Within r2SCAN meta-GGA, Ti$_4$InC$_2$Sb (space group No. 187) is found to have a colour parameter L* of 76, an a* coordinate in CIELAB color space of 2, a b* value of 10 and a CIELAB chroma C* of 10.
Within r2SCAN+rVV10, ZrSbS4 (space group C2/m) is found to have an elastic stiffness constant C$_{44}$ of 35.4 GPa, an elastic stiffness constant C$_{55}$ of 26.5 GPa, an elastic stiffness constant C$_{66}$ of 21.0 GPa, an elastic stiffness constant C$_{15}$ of -8.3 GPa, an elastic stiffness constant C$_{25}$ of -12.8 GPa and an elastic stiffness constant C$_{35}$ of -34.5 GPa.
Within r2SCAN meta-GGA, Pb5Zr3Ti2O15 (space group R3m) is found to have an electron effective mass m$_n$* (density of states) of 14 mₑ, a CB effective density of states at 300 K of 1.2e+21 cm^-3, a splitting between the lowest and second-lowest conduction bands of 0.00 eV, a m$_h$ of 0.85 mₑ, a hole DOS mass m$_{dh}$ of 2.2 mₑ and a valence band effective density of states N$_v$ at 300 K of 8.4e+19 cm^-3.
Bi2CuHfS5 (space group Cmc21) was studied in r2SCAN+rVV10, where its abs(C$_Q$) for Hf equals 344 MHz and its highest NQR transition frequency for Hf equals 67.4 MHz.
Within r2SCAN meta-GGA, Sr$_3$Pd$_2$Au$_9$ (space group No. 71) is found to have an interband contribution to ε$_2$ at 3 eV of 10 and an interband contribution to ε$_2$ at 5 eV of 5.0.
Ruddlesden-Popper K$_3$Mn$_2$F$_7$ was studied in r2SCAN+U, where its electron effective mass m$_n$* (density of states) equals 0.55 mₑ, its CB effective density of states at 300 K equals 1e+19 cm^-3, its splitting between the lowest CB and the next like-spin CB equals 1.34 eV, its m$_h$ equals 38 mₑ, its hole DOS mass m$_{dh}$ equals 26 mₑ and its valence band effective density of states N$_v$ at 300 K equals 3.4e+21 cm^-3.
ordered MgIn$_{1.75}$Ga$_{0.25}$ (space group No. 2) was studied in r2SCAN meta-GGA, where its ⟨V$_{Bader}$⟩(Mg) equals 8.5 Å3, its ⟨V$_{Bader}$⟩(In) equals 31.2 Å3 and its ⟨V$_{Bader}$⟩(Ga) equals 25.7 Å3.
Ba$_3$H$_2$As$_4$O$_{14}$ (space group No. 15) was studied in r2SCAN meta-GGA, where its ⟨V$_{Bader}$⟩(Ba) equals 24.7 Å3, its ⟨V$_{Bader}$⟩(H) equals 1.4 Å3, its ⟨V$_{Bader}$⟩(As) equals 8.0 Å3 and its ⟨V$_{Bader}$⟩(O) equals 17.0 Å3.
YMnInS$_3$ (space group No. 62) was studied in HSE06 hybrid DFT, where its calculated smallest valence-to-conduction band separation at the same k-point equals 1.80 eV.
Within r2SCAN+rVV10, AgOF$_2$ (space group No. 5) is found to have a hole DOS mass m$_{dh}$ of 18 mₑ, a valence band effective density of states N$_v$ at 300 K of 1.9e+21 cm^-3 and an energy offset ΔE to the next same-spin valence band of 0.00 eV.
CaPd$_5$Au$_7$ (space group No. 44) was studied in r2SCAN meta-GGA, where its intensity reflection coefficient at 450 nm equals 50 %, its intensity reflection coefficient at 550 nm equals 52 %, its intensity reflection coefficient at 633 nm equals 56 % and its intensity reflection coefficient at 650 nm equals 57 %.
V$_8$Mo$_4$Cr (space group No. 12) was studied in r2SCAN meta-GGA, where its position of the reflectivity dip equals 400 nm and its minimum reflectance of the dip equals 55 %.
Na$_4$InNp$_3$S$_8$ (space group No. 166) was studied in r2SCAN meta-GGA, where its μ$_{0M}$ equals 0.37 T and its Fermi-level spin polarization equals 82 %.
C$_6$H$_{10}$MnN$_8$O (space group No. 2) was studied in r2SCAN+rVV10, where its energy above the convex hull equals 269 meV per atom, its crystal binding energy relative to isolated atoms equals 4.49 eV/atom and its mass density equals 1.76 g/cc.
Within r2SCAN meta-GGA, SnTcF$_6$ (space group No. 148) is found to have a first-neighbor distance r(Tc–F) of 1.95 Å and a first-neighbor distance r(Sn–F) of 2.39 Å.
Within r2SCAN+rVV10, InCl2F (space group Immm) is found to have an effective hole mass along the crystallographic c axis of 1.8 mₑ, a hole eff. mass (a direction) of 5.6 mₑ and a hole effective mass along [010] of 6.9 mₑ.